Relaxed structures from a DFT study of an adlayer of HCOO on Rh(100)

They can include metastable forms and reference structures, such as a clean host or a free molecule. Learned potentials proposed many of the starting structures, and made any amorphous part.

A slab (C10H10O20Rh80), relaxed in rev-vdW-DF2 with the first 48 atoms held:
120
Lattice="10.7803 0 0 0 10.7803 0 0 0 25" pbc="T T F"
Rh 0 0 6
Rh 2.695 0 6
Rh 5.39 0 6
Rh 8.085 0 6
Rh 0 2.695 6
Rh 2.695 2.695 6
Rh 5.39 2.695 6
Rh 8.085 2.695 6
Rh 0 5.39 6
Rh 2.695 5.39 6
Rh 5.39 5.39 6
Rh 8.085 5.39 6
Rh 0 8.085 6
Rh 2.695 8.085 6
Rh 5.39 8.085 6
Rh 8.085 8.085 6
Rh 1.347 1.347 7.906
Rh 4.043 1.347 7.906
Rh 6.738 1.347 7.906
Rh 9.433 1.347 7.906
Rh 1.347 4.043 7.906
Rh 4.043 4.043 7.906
Rh 6.738 4.043 7.906
Rh 9.433 4.043 7.906
Rh 1.347 6.738 7.906
Rh 4.043 6.738 7.906
Rh 6.738 6.738 7.906
Rh 9.433 6.738 7.906
Rh 1.347 9.433 7.906
Rh 4.043 9.433 7.906
Rh 6.738 9.433 7.906
Rh 9.433 9.433 7.906
Rh 0 0 9.811
Rh 2.695 0 9.811
Rh 5.39 0 9.811
Rh 8.085 0 9.811
Rh 0 2.695 9.811
Rh 2.695 2.695 9.811
Rh 5.39 2.695 9.811
Rh 8.085 2.695 9.811
Rh 0 5.39 9.811
Rh 2.695 5.39 9.811
Rh 5.39 5.39 9.811
Rh 8.085 5.39 9.811
Rh 0 8.085 9.811
Rh 2.695 8.085 9.811
Rh 5.39 8.085 9.811
Rh 8.085 8.085 9.811
Rh 1.348 1.335 11.732
Rh 4.031 1.347 11.73
Rh 6.754 1.353 11.725
Rh 9.446 1.35 11.727
Rh 4.038 4.031 11.71
Rh 6.728 4.035 11.713
Rh 1.351 4.055 11.733
Rh 9.449 4.051 11.734
Rh 4.052 6.737 11.691
Rh 6.751 6.732 11.719
Rh 1.341 9.43 11.746
Rh 6.764 9.446 11.726
Rh 4.062 9.462 11.716
Rh 1.324 6.744 11.764
Rh 9.424 6.74 11.788
Rh 9.444 9.396 11.792
Rh 2.747 8.091 13.519
Rh 5.3 8.094 13.525
Rh 0.002 0.012 13.583
Rh 8.062 0.031 13.59
Rh 0.007 2.696 13.585
Rh 2.726 2.71 13.57
Rh 5.392 2.717 13.571
Rh 8.105 2.682 13.579
Rh 0.015 5.359 13.641
Rh 2.683 5.391 13.572
Rh 5.38 5.38 13.551
Rh 8.037 5.368 13.57
Rh 2.706 10.778 13.625
Rh 5.39 10.776 13.575
Rh 7.97 8.065 13.692
Rh 0.105 8.082 13.773
O 6.462 7.988 15.209
O 9.301 8.213 15.197
O 3.153 8.102 15.515
O 10.547 0.017 15.605
O 2.421 0.095 15.591
O 8.292 0.098 15.637
O 5.538 0.273 15.608
O 5.411 2.53 15.625
O 0.297 2.624 15.614
O 2.553 2.738 15.603
O 8.2 2.895 15.623
O 7.798 5.114 15.584
O 2.952 5.407 15.613
O 5.203 5.385 15.592
O 10.438 5.425 15.592
O 0.934 7.879 15.734
C 9.435 0.102 16.191
C 5.513 1.401 16.181
C 1.431 2.601 16.175
C 7.99 4.014 16.175
C 4.088 5.404 16.172
C 2.091 7.968 16.2
C 9.143 7.765 16.486
C 6.321 8.466 16.471
H 8.555 6.835 16.556
H 1.277 5.112 16.817
C 0.175 5.189 16.782
H 7.122 9.168 16.757
H 3.839 9.966 16.781
C 2.975 10.65 16.768
O 5.415 8.131 17.196
H 9.462 0.185 17.29
H 5.572 1.393 17.285
H 1.447 2.461 17.268
H 7.983 4.036 17.277
H 4.105 5.425 17.277
H 2.203 7.932 17.3
O 9.588 8.382 17.421
O 2.53 0.38 17.789
O 10.253 5.091 17.777

A slab (C12H12O24Rh80), relaxed in rev-vdW-DF2 with the first 48 atoms held:
128
Lattice="10.7803 0 0 0 10.7803 0 0 0 25" pbc="T T F"
Rh 0 0 6
Rh 2.695 0 6
Rh 5.39 0 6
Rh 8.085 0 6
Rh 0 2.695 6
Rh 2.695 2.695 6
Rh 5.39 2.695 6
Rh 8.085 2.695 6
Rh 0 5.39 6
Rh 2.695 5.39 6
Rh 5.39 5.39 6
Rh 8.085 5.39 6
Rh 0 8.085 6
Rh 2.695 8.085 6
Rh 5.39 8.085 6
Rh 8.085 8.085 6
Rh 1.347 1.347 7.906
Rh 4.043 1.347 7.906
Rh 6.738 1.347 7.906
Rh 9.433 1.347 7.906
Rh 1.347 4.043 7.906
Rh 4.043 4.043 7.906
Rh 6.738 4.043 7.906
Rh 9.433 4.043 7.906
Rh 1.347 6.738 7.906
Rh 4.043 6.738 7.906
Rh 6.738 6.738 7.906
Rh 9.433 6.738 7.906
Rh 1.347 9.433 7.906
Rh 4.043 9.433 7.906
Rh 6.738 9.433 7.906
Rh 9.433 9.433 7.906
Rh 0 0 9.811
Rh 2.695 0 9.811
Rh 5.39 0 9.811
Rh 8.085 0 9.811
Rh 0 2.695 9.811
Rh 2.695 2.695 9.811
Rh 5.39 2.695 9.811
Rh 8.085 2.695 9.811
Rh 0 5.39 9.811
Rh 2.695 5.39 9.811
Rh 5.39 5.39 9.811
Rh 8.085 5.39 9.811
Rh 0 8.085 9.811
Rh 2.695 8.085 9.811
Rh 5.39 8.085 9.811
Rh 8.085 8.085 9.811
Rh 9.421 1.331 11.742
Rh 4.024 1.361 11.7
Rh 6.742 1.375 11.712
Rh 1.359 4.026 11.742
Rh 4.038 4.07 11.712
Rh 6.756 4.056 11.7
Rh 9.421 6.722 11.742
Rh 4.024 6.751 11.7
Rh 6.742 6.765 11.711
Rh 1.359 9.417 11.742
Rh 6.756 9.447 11.7
Rh 4.038 9.46 11.712
Rh 1.331 1.331 11.772
Rh 9.449 4.025 11.773
Rh 1.331 6.72 11.772
Rh 9.449 9.416 11.772
Rh 5.375 0.05 13.524
Rh 5.406 2.745 13.524
Rh 5.375 5.44 13.524
Rh 5.406 8.135 13.524
Rh 2.731 2.679 13.576
Rh 8.06 2.686 13.62
Rh 2.72 5.381 13.62
Rh 8.049 5.375 13.576
Rh 2.731 8.07 13.576
Rh 8.06 8.076 13.62
Rh 2.72 10.771 13.62
Rh 8.049 10.765 13.576
Rh 0.034 2.683 13.693
Rh 10.747 5.378 13.693
Rh 0.033 8.073 13.692
Rh 10.747 10.768 13.692
O 0.269 1.296 15.245
O 10.511 3.992 15.245
O 0.27 6.687 15.244
O 10.51 9.382 15.244
O 5.491 0.373 15.524
O 5.29 3.068 15.524
O 5.491 5.764 15.524
O 5.289 8.459 15.524
O 7.963 2.51 15.577
O 3.107 2.558 15.591
O 2.82 5.204 15.576
O 7.674 5.253 15.591
O 3.106 7.948 15.591
O 7.96 7.899 15.576
O 2.821 10.594 15.576
O 7.674 10.643 15.591
C 6.565 0.143 16.143
C 4.216 2.838 16.143
C 6.565 5.534 16.143
C 4.215 8.229 16.143
H 9.35 0.632 16.273
H 1.43 3.328 16.274
H 9.35 6.024 16.272
H 1.43 8.719 16.27
C 10.247 1.248 16.382
C 0.533 3.944 16.382
C 10.247 6.639 16.381
C 0.533 9.334 16.381
C 2.834 0.262 16.832
C 7.945 2.956 16.833
C 2.835 5.652 16.832
C 7.945 8.347 16.832
H 2.04 0.981 17.089
H 8.738 3.676 17.093
H 2.041 6.371 17.09
H 8.74 9.066 17.089
H 6.527 0.171 17.244
H 4.253 2.867 17.244
H 6.527 5.563 17.244
H 4.253 8.258 17.244
O 10.579 1.867 17.359
O 0.199 4.562 17.359
O 10.581 7.257 17.358
O 0.201 9.951 17.358
O 7.14 2.541 17.646
O 3.639 5.238 17.647
O 7.141 7.934 17.647
O 3.638 10.63 17.648

A slab (C12H12O24Rh80), relaxed in rev-vdW-DF2 with the first 48 atoms held:
128
Lattice="10.7803 0 0 0 10.7803 0 0 0 25" pbc="T T F"
Rh 0 0 6
Rh 2.695 0 6
Rh 5.39 0 6
Rh 8.085 0 6
Rh 0 2.695 6
Rh 2.695 2.695 6
Rh 5.39 2.695 6
Rh 8.085 2.695 6
Rh 0 5.39 6
Rh 2.695 5.39 6
Rh 5.39 5.39 6
Rh 8.085 5.39 6
Rh 0 8.085 6
Rh 2.695 8.085 6
Rh 5.39 8.085 6
Rh 8.085 8.085 6
Rh 1.347 1.347 7.906
Rh 4.043 1.347 7.906
Rh 6.738 1.347 7.906
Rh 9.433 1.347 7.906
Rh 1.347 4.043 7.906
Rh 4.043 4.043 7.906
Rh 6.738 4.043 7.906
Rh 9.433 4.043 7.906
Rh 1.347 6.738 7.906
Rh 4.043 6.738 7.906
Rh 6.738 6.738 7.906
Rh 9.433 6.738 7.906
Rh 1.347 9.433 7.906
Rh 4.043 9.433 7.906
Rh 6.738 9.433 7.906
Rh 9.433 9.433 7.906
Rh 0 0 9.811
Rh 2.695 0 9.811
Rh 5.39 0 9.811
Rh 8.085 0 9.811
Rh 0 2.695 9.811
Rh 2.695 2.695 9.811
Rh 5.39 2.695 9.811
Rh 8.085 2.695 9.811
Rh 0 5.39 9.811
Rh 2.695 5.39 9.811
Rh 5.39 5.39 9.811
Rh 8.085 5.39 9.811
Rh 0 8.085 9.811
Rh 2.695 8.085 9.811
Rh 5.39 8.085 9.811
Rh 8.085 8.085 9.811
Rh 9.422 1.332 11.743
Rh 4.024 1.362 11.7
Rh 6.743 1.376 11.712
Rh 1.358 4.027 11.743
Rh 4.038 4.071 11.712
Rh 6.756 4.057 11.7
Rh 9.422 6.722 11.743
Rh 4.024 6.752 11.7
Rh 6.743 6.766 11.712
Rh 1.358 9.417 11.743
Rh 6.756 9.447 11.7
Rh 4.037 9.461 11.712
Rh 1.331 1.331 11.772
Rh 9.449 4.026 11.772
Rh 1.332 6.721 11.772
Rh 9.448 9.416 11.772
Rh 5.374 0.051 13.524
Rh 5.407 2.746 13.524
Rh 5.374 5.441 13.524
Rh 5.406 8.136 13.524
Rh 2.732 2.681 13.576
Rh 8.06 2.687 13.62
Rh 2.721 5.382 13.62
Rh 8.048 5.376 13.576
Rh 2.732 8.071 13.576
Rh 8.06 8.077 13.62
Rh 2.72 10.772 13.619
Rh 8.048 10.766 13.576
Rh 0.035 2.685 13.694
Rh 10.746 5.379 13.694
Rh 0.034 8.074 13.693
Rh 10.746 10.769 13.693
O 0.261 1.298 15.245
O 10.517 3.994 15.246
O 0.264 6.688 15.245
O 10.518 9.383 15.245
O 5.488 0.381 15.522
O 5.293 3.076 15.523
O 5.489 5.771 15.523
O 5.292 8.467 15.523
O 7.97 2.514 15.577
O 3.111 2.562 15.591
O 2.812 5.209 15.577
O 7.671 5.257 15.592
O 7.97 7.904 15.577
O 3.11 7.953 15.592
O 2.807 10.6 15.576
O 7.669 10.646 15.592
C 6.561 0.149 16.143
C 4.219 2.845 16.142
C 6.562 5.54 16.143
C 4.218 8.236 16.143
H 9.349 0.626 16.276
H 1.432 3.325 16.276
H 9.349 6.019 16.275
H 1.431 8.713 16.276
C 10.24 1.25 16.383
C 0.539 3.945 16.384
C 10.242 6.64 16.384
C 0.539 9.335 16.384
C 2.833 0.271 16.831
C 7.945 2.963 16.832
C 2.835 5.659 16.832
C 7.946 8.354 16.832
H 2.038 0.989 17.093
H 8.738 3.683 17.094
H 2.041 6.377 17.094
H 8.741 9.071 17.094
H 6.522 0.178 17.244
H 4.258 2.874 17.243
H 6.524 5.57 17.244
H 4.256 8.266 17.244
O 10.569 1.874 17.358
O 0.209 4.567 17.359
O 10.571 7.262 17.359
O 0.21 9.958 17.359
O 7.136 2.551 17.643
O 3.644 5.249 17.643
O 7.135 7.945 17.643
O 3.644 10.643 17.641

A slab (C12H12O24Rh80), relaxed in rev-vdW-DF2 with the first 48 atoms held:
128
Lattice="10.7803 0 0 0 10.7803 0 0 0 25" pbc="T T F"
Rh 0 0 6
Rh 2.695 0 6
Rh 5.39 0 6
Rh 8.085 0 6
Rh 0 2.695 6
Rh 2.695 2.695 6
Rh 5.39 2.695 6
Rh 8.085 2.695 6
Rh 0 5.39 6
Rh 2.695 5.39 6
Rh 5.39 5.39 6
Rh 8.085 5.39 6
Rh 0 8.085 6
Rh 2.695 8.085 6
Rh 5.39 8.085 6
Rh 8.085 8.085 6
Rh 1.347 1.347 7.906
Rh 4.043 1.347 7.906
Rh 6.738 1.347 7.906
Rh 9.433 1.347 7.906
Rh 1.347 4.043 7.906
Rh 4.043 4.043 7.906
Rh 6.738 4.043 7.906
Rh 9.433 4.043 7.906
Rh 1.347 6.738 7.906
Rh 4.043 6.738 7.906
Rh 6.738 6.738 7.906
Rh 9.433 6.738 7.906
Rh 1.347 9.433 7.906
Rh 4.043 9.433 7.906
Rh 6.738 9.433 7.906
Rh 9.433 9.433 7.906
Rh 0 0 9.811
Rh 2.695 0 9.811
Rh 5.39 0 9.811
Rh 8.085 0 9.811
Rh 0 2.695 9.811
Rh 2.695 2.695 9.811
Rh 5.39 2.695 9.811
Rh 8.085 2.695 9.811
Rh 0 5.39 9.811
Rh 2.695 5.39 9.811
Rh 5.39 5.39 9.811
Rh 8.085 5.39 9.811
Rh 0 8.085 9.811
Rh 2.695 8.085 9.811
Rh 5.39 8.085 9.811
Rh 8.085 8.085 9.811
Rh 9.431 1.33 11.748
Rh 4.026 1.359 11.699
Rh 6.748 1.374 11.71
Rh 1.352 4.029 11.746
Rh 4.034 4.072 11.713
Rh 6.755 4.058 11.697
Rh 4.027 6.745 11.7
Rh 9.425 6.721 11.749
Rh 6.742 6.763 11.711
Rh 1.35 9.421 11.744
Rh 6.754 9.445 11.701
Rh 4.035 9.459 11.709
Rh 1.337 1.336 11.775
Rh 9.446 4.023 11.768
Rh 1.329 6.721 11.764
Rh 9.445 9.418 11.77
Rh 5.375 0.047 13.52
Rh 5.415 2.744 13.513
Rh 5.363 5.433 13.538
Rh 5.405 8.129 13.525
Rh 2.719 -0.001 13.621
Rh 2.739 2.694 13.584
Rh 8.064 2.686 13.619
Rh 2.737 5.37 13.63
Rh 8.041 5.374 13.569
Rh 2.729 8.074 13.551
Rh 8.055 8.078 13.62
Rh 8.05 10.765 13.575
Rh 0.04 2.686 13.707
Rh 10.742 5.373 13.696
Rh 0.034 8.082 13.702
Rh 10.745 10.77 13.71
O 0.141 6.697 15.225
O 0.237 1.299 15.258
O 10.572 4.004 15.255
O 10.584 9.376 15.257
O 5.481 0.333 15.524
O 5.349 2.999 15.52
O 3.067 8.002 15.536
O 5.266 8.432 15.522
O 8.03 2.516 15.584
O 3.148 2.569 15.609
O 7.654 5.241 15.582
O 2.541 5.406 15.603
O 5.462 5.724 15.561
O 7.951 7.888 15.579
O 2.787 10.607 15.582
O 7.673 10.65 15.59
C 6.56 0.127 16.143
C 4.287 2.725 16.142
C 4.163 8.267 16.117
C 6.56 5.522 16.154
H 9.354 0.587 16.308
H 1.446 3.277 16.304
H 9.358 5.863 16.317
C 10.228 1.235 16.407
C 0.588 3.946 16.407
C 10.158 6.603 16.39
H 1.395 8.572 16.374
C 0.563 9.281 16.433
C 2.799 0.303 16.828
C 7.965 2.969 16.834
C 3.06 5.491 16.826
C 7.912 8.348 16.83
H 1.978 0.992 17.079
H 8.762 3.676 17.12
H 3.793 4.7 17.078
H 8.688 9.086 17.09
H 6.523 0.157 17.244
H 4.368 2.601 17.237
H 4.158 8.338 17.215
H 6.561 5.576 17.255
O 10.4 7.302 17.333
O 10.545 1.875 17.374
O 0.275 4.574 17.38
O 0.264 9.97 17.371
O 7.125 2.578 17.626
O 2.728 6.317 17.648
O 7.105 7.931 17.64
O 3.632 10.732 17.644

A slab (C12H12O24Rh80), relaxed in rev-vdW-DF2 with the first 48 atoms held:
128
Lattice="10.7803 0 0 0 10.7803 0 0 0 25" pbc="T T F"
Rh 0 0 6
Rh 2.695 0 6
Rh 5.39 0 6
Rh 8.085 0 6
Rh 0 2.695 6
Rh 2.695 2.695 6
Rh 5.39 2.695 6
Rh 8.085 2.695 6
Rh 0 5.39 6
Rh 2.695 5.39 6
Rh 5.39 5.39 6
Rh 8.085 5.39 6
Rh 0 8.085 6
Rh 2.695 8.085 6
Rh 5.39 8.085 6
Rh 8.085 8.085 6
Rh 1.347 1.347 7.906
Rh 4.043 1.347 7.906
Rh 6.738 1.347 7.906
Rh 9.433 1.347 7.906
Rh 1.347 4.043 7.906
Rh 4.043 4.043 7.906
Rh 6.738 4.043 7.906
Rh 9.433 4.043 7.906
Rh 1.347 6.738 7.906
Rh 4.043 6.738 7.906
Rh 6.738 6.738 7.906
Rh 9.433 6.738 7.906
Rh 1.347 9.433 7.906
Rh 4.043 9.433 7.906
Rh 6.738 9.433 7.906
Rh 9.433 9.433 7.906
Rh 0 0 9.811
Rh 2.695 0 9.811
Rh 5.39 0 9.811
Rh 8.085 0 9.811
Rh 0 2.695 9.811
Rh 2.695 2.695 9.811
Rh 5.39 2.695 9.811
Rh 8.085 2.695 9.811
Rh 0 5.39 9.811
Rh 2.695 5.39 9.811
Rh 5.39 5.39 9.811
Rh 8.085 5.39 9.811
Rh 0 8.085 9.811
Rh 2.695 8.085 9.811
Rh 5.39 8.085 9.811
Rh 8.085 8.085 9.811
Rh 9.422 1.332 11.743
Rh 4.024 1.362 11.7
Rh 6.743 1.376 11.712
Rh 1.357 4.027 11.742
Rh 4.036 4.072 11.712
Rh 6.755 4.057 11.7
Rh 9.422 6.722 11.743
Rh 4.025 6.753 11.699
Rh 6.742 6.766 11.711
Rh 1.358 9.417 11.742
Rh 6.755 9.447 11.7
Rh 4.037 9.461 11.711
Rh 1.331 1.331 11.773
Rh 9.448 4.026 11.772
Rh 1.331 6.721 11.773
Rh 9.448 9.417 11.772
Rh 5.373 0.051 13.524
Rh 5.406 2.746 13.524
Rh 5.373 5.441 13.524
Rh 5.406 8.136 13.524
Rh 2.732 2.682 13.577
Rh 8.059 2.687 13.62
Rh 2.72 5.383 13.619
Rh 8.047 5.377 13.576
Rh 2.731 8.072 13.576
Rh 8.059 8.078 13.62
Rh 2.72 10.773 13.62
Rh 8.048 10.767 13.576
Rh 0.034 2.685 13.694
Rh 10.745 5.38 13.693
Rh 0.034 8.076 13.693
Rh 10.745 10.77 13.694
O 0.263 1.299 15.245
O 10.515 3.994 15.245
O 0.262 6.69 15.243
O 10.515 9.384 15.246
O 5.487 0.381 15.523
O 5.293 3.076 15.522
O 5.485 5.772 15.523
O 5.291 8.467 15.522
O 7.97 2.516 15.578
O 3.11 2.566 15.593
O 2.803 5.213 15.576
O 7.667 5.258 15.592
O 7.967 7.905 15.576
O 3.109 7.955 15.591
O 2.812 10.601 15.577
O 7.67 10.648 15.592
C 6.561 0.15 16.143
C 4.219 2.846 16.143
C 6.559 5.539 16.143
C 4.217 8.239 16.142
H 9.348 0.631 16.275
H 1.43 3.329 16.278
H 9.347 6.02 16.273
H 1.431 8.719 16.277
C 10.241 1.251 16.383
C 0.535 3.947 16.385
C 10.24 6.642 16.381
C 0.535 9.337 16.385
C 2.83 0.275 16.831
C 7.945 2.966 16.833
C 2.829 5.661 16.832
C 7.943 8.355 16.832
H 2.035 0.993 17.089
H 8.738 3.685 17.096
H 2.036 6.382 17.095
H 8.737 9.074 17.094
H 6.522 0.18 17.244
H 4.258 2.874 17.243
H 6.52 5.567 17.244
H 4.254 8.275 17.243
O 10.571 1.873 17.358
O 0.202 4.569 17.359
O 10.568 7.265 17.356
O 0.203 9.958 17.36
O 7.134 2.556 17.643
O 3.639 5.247 17.64
O 7.134 7.943 17.643
O 3.638 10.647 17.646

A slab (C13H13O26Rh80), relaxed in rev-vdW-DF2 with the first 48 atoms held:
132
Lattice="10.7803 0 0 0 10.7803 0 0 0 25" pbc="T T F"
Rh 0 0 6
Rh 2.695 0 6
Rh 5.39 0 6
Rh 8.085 0 6
Rh 0 2.695 6
Rh 2.695 2.695 6
Rh 5.39 2.695 6
Rh 8.085 2.695 6
Rh 0 5.39 6
Rh 2.695 5.39 6
Rh 5.39 5.39 6
Rh 8.085 5.39 6
Rh 0 8.085 6
Rh 2.695 8.085 6
Rh 5.39 8.085 6
Rh 8.085 8.085 6
Rh 1.347 1.347 7.906
Rh 4.043 1.347 7.906
Rh 6.738 1.347 7.906
Rh 9.433 1.347 7.906
Rh 1.347 4.043 7.906
Rh 4.043 4.043 7.906
Rh 6.738 4.043 7.906
Rh 9.433 4.043 7.906
Rh 1.347 6.738 7.906
Rh 4.043 6.738 7.906
Rh 6.738 6.738 7.906
Rh 9.433 6.738 7.906
Rh 1.347 9.433 7.906
Rh 4.043 9.433 7.906
Rh 6.738 9.433 7.906
Rh 9.433 9.433 7.906
Rh 0 0 9.811
Rh 2.695 0 9.811
Rh 5.39 0 9.811
Rh 8.085 0 9.811
Rh 0 2.695 9.811
Rh 2.695 2.695 9.811
Rh 5.39 2.695 9.811
Rh 8.085 2.695 9.811
Rh 0 5.39 9.811
Rh 2.695 5.39 9.811
Rh 5.39 5.39 9.811
Rh 8.085 5.39 9.811
Rh 0 8.085 9.811
Rh 2.695 8.085 9.811
Rh 5.39 8.085 9.811
Rh 8.085 8.085 9.811
Rh 4.02 1.36 11.683
Rh 6.746 1.375 11.698
Rh 4.028 4.062 11.696
Rh 6.768 4.064 11.707
Rh 4.023 6.751 11.684
Rh 6.746 6.755 11.698
Rh 1.345 9.442 11.743
Rh 6.766 9.43 11.686
Rh 4.031 9.465 11.71
Rh 1.335 1.33 11.764
Rh 9.444 1.344 11.793
Rh 1.344 4.023 11.775
Rh 9.454 4.015 11.789
Rh 1.348 6.731 11.765
Rh 9.42 6.709 11.757
Rh 9.444 9.401 11.762
Rh 5.365 0.07 13.5
Rh 5.399 2.745 13.503
Rh 5.363 5.439 13.483
Rh 5.405 8.152 13.497
Rh 8.024 2.634 13.646
Rh 2.746 2.677 13.569
Rh 8.011 5.332 13.644
Rh 0.062 5.358 13.643
Rh 2.782 5.362 13.638
Rh 2.758 8.102 13.576
Rh 8.063 8.064 13.611
Rh 8.017 10.746 13.571
Rh 2.716 10.763 13.624
Rh 0.043 8.085 13.696
Rh 10.713 10.743 13.71
Rh 0.057 2.733 13.818
O 9.432 5.509 15.127
O 0.798 6.757 15.059
O 10.432 1.281 15.228
O 10.482 9.372 15.263
O 5.294 6.025 15.438
O 5.488 0.336 15.481
O 5.293 3.05 15.504
O 0.707 3.69 15.489
O 7.173 4.891 15.521
O 7.842 7.614 15.517
O 5.302 8.526 15.483
O 7.574 10.292 15.537
O 2.622 0.009 15.61
O 7.779 2.249 15.604
O 3.142 2.485 15.553
O 2.957 5.162 15.623
O 3.135 7.972 15.602
C 4.247 2.699 16.12
C 6.263 5.55 16.088
C 4.267 8.197 16.13
C 6.465 10.572 16.091
H 9.279 3.703 16.178
H 1.537 8.94 16.177
C 9.251 4.782 16.324
C 9.759 1.146 16.443
C 0.57 6.567 16.381
C 0.586 9.438 16.359
H 9.132 0.252 16.459
H 1.244 2.088 16.676
C 1.08 3.166 16.668
H 0.809 5.536 16.698
C 7.298 2.506 16.821
C 8.032 8.07 16.755
C 2.974 0.114 16.878
C 3.257 5.427 16.875
H 8.992 8.572 16.946
H 6.318 10.269 17.133
H 4.317 2.54 17.206
H 7.392 3.538 17.183
H 6.287 5.684 17.18
O 0.205 7.422 17.152
H 4.374 8.054 17.214
O 9.879 1.952 17.325
H 2.696 6.271 17.324
O 0.297 10.108 17.317
H 2.346 0.833 17.443
O 9.149 5.36 17.368
O 3.839 10.259 17.454
O 6.864 1.637 17.557
O 1.261 3.891 17.627
O 4.068 4.814 17.555
O 7.195 7.886 17.62

A slab (C13H13O26Rh80), relaxed in rev-vdW-DF2 with the first 48 atoms held:
132
Lattice="10.7803 0 0 0 10.7803 0 0 0 25" pbc="T T F"
Rh 0 0 6
Rh 2.695 0 6
Rh 5.39 0 6
Rh 8.085 0 6
Rh 0 2.695 6
Rh 2.695 2.695 6
Rh 5.39 2.695 6
Rh 8.085 2.695 6
Rh 0 5.39 6
Rh 2.695 5.39 6
Rh 5.39 5.39 6
Rh 8.085 5.39 6
Rh 0 8.085 6
Rh 2.695 8.085 6
Rh 5.39 8.085 6
Rh 8.085 8.085 6
Rh 1.347 1.347 7.906
Rh 4.043 1.347 7.906
Rh 6.738 1.347 7.906
Rh 9.433 1.347 7.906
Rh 1.347 4.043 7.906
Rh 4.043 4.043 7.906
Rh 6.738 4.043 7.906
Rh 9.433 4.043 7.906
Rh 1.347 6.738 7.906
Rh 4.043 6.738 7.906
Rh 6.738 6.738 7.906
Rh 9.433 6.738 7.906
Rh 1.347 9.433 7.906
Rh 4.043 9.433 7.906
Rh 6.738 9.433 7.906
Rh 9.433 9.433 7.906
Rh 0 0 9.811
Rh 2.695 0 9.811
Rh 5.39 0 9.811
Rh 8.085 0 9.811
Rh 0 2.695 9.811
Rh 2.695 2.695 9.811
Rh 5.39 2.695 9.811
Rh 8.085 2.695 9.811
Rh 0 5.39 9.811
Rh 2.695 5.39 9.811
Rh 5.39 5.39 9.811
Rh 8.085 5.39 9.811
Rh 0 8.085 9.811
Rh 2.695 8.085 9.811
Rh 5.39 8.085 9.811
Rh 8.085 8.085 9.811
Rh 1.364 1.347 11.748
Rh 9.409 1.359 11.706
Rh 1.308 4.043 11.737
Rh 6.721 4.002 11.717
Rh 9.406 4.048 11.689
Rh 1.365 6.736 11.68
Rh 6.727 6.731 11.677
Rh 9.465 6.748 11.744
Rh 4.037 6.754 11.735
Rh 1.363 9.408 11.734
Rh 4.068 9.443 11.734
Rh 6.708 9.43 11.734
Rh 9.404 9.441 11.7
Rh 4.059 1.339 11.751
Rh 6.72 1.333 11.798
Rh 3.999 4.004 11.768
Rh 0.016 0.044 13.525
Rh 2.705 5.396 13.532
Rh 5.383 5.393 13.511
Rh 8.056 5.404 13.509
Rh 8.14 8.075 13.516
Rh 2.652 0.017 13.578
Rh 8.167 0.003 13.616
Rh 0.009 2.688 13.557
Rh 10.713 5.363 13.625
Rh 2.707 8.04 13.633
Rh 0 8.113 13.596
Rh 5.347 2.72 13.689
Rh 8.164 2.742 13.682
Rh 5.436 8.039 13.713
Rh 5.353 10.771 13.714
Rh 2.601 2.728 13.785
O 1.427 9.067 14.969
O 10.148 6.816 15.088
O 6.818 0.073 15.19
O 9.499 2.445 15.222
O 6.744 2.828 15.18
O 4.068 7.574 15.154
O 6.982 8.103 15.2
O 9.633 10.127 15.209
O 3.933 10.433 15.232
O 1.62 1.646 15.342
O 4.011 3.019 15.275
O 0.454 4.418 15.423
O 5.603 5.347 15.519
O 7.837 5.4 15.527
O 2.273 5.682 15.496
C 1.343 5.048 16.07
C 6.719 5.295 16.11
C 1.422 8.943 16.342
C 9.59 3.172 16.431
H 9.133 4.16 16.415
H 3.594 4.731 16.448
C 9.987 6.965 16.438
C 9.861 10.588 16.444
C 3.847 0.233 16.458
H 10.152 0.863 16.519
H 4.26 1.248 16.526
C 6.681 2.401 16.463
C 4.082 3.762 16.485
C 7.329 8.043 16.507
C 6.893 10.665 16.51
C 1.657 1.905 16.648
C 4.234 7.702 16.552
H 5.833 1.75 16.654
H 9.919 8.03 16.711
H 8.229 8.645 16.718
H 4.693 8.658 16.835
H 1.322 9.922 16.818
H 7.844 0.223 16.943
O 1.485 7.903 16.933
O 2.101 2.899 17.189
H 1.29 5.075 17.167
H 6.716 5.126 17.197
O 9.888 6.065 17.229
O 6.002 10.224 17.203
H 1.253 1.077 17.253
O 7.473 2.733 17.311
O 3.903 6.83 17.295
O 10.157 2.657 17.358
O 4.706 3.346 17.423
O 6.735 7.424 17.352
O 9.735 9.873 17.429
O 3.277 10.463 17.37
